DFT results

When ScMn$_{2}$ (Fd$\bar{3}$m) is calculated with DFT (LDA) (remark: doubtful), the near-Fermi-level density of states (DOS, window half-width ≈ 0.2 eV) is 1.347 states/eV per atom and the largest local magnetic moment (spin contribution) is 0.000 μ_B.

We ran r²SCAN+rVV10 on Sn$_{2}$PtTe$_{6}$ (P$\bar{3}$m1) (ε$_{biax}$ = -1.2% in the (10$\bar{1}$0) plane) and found that its volume per atom is 29.3 Å³/atom.

When CuAuBi$_{2}$Te$_{6}$ (Cm) (+0.8% [001] uniaxial strain) is calculated with DFT-HSE06, the computed energy band gap is 0.58 eV.

When Hf3NbRh12 (Im-3m) is calculated with DFT-r2SCAN, the near-Fermi-level density of states (DOS, window half-width ≈ 0.4 eV) is 0.764 states/eV per atom.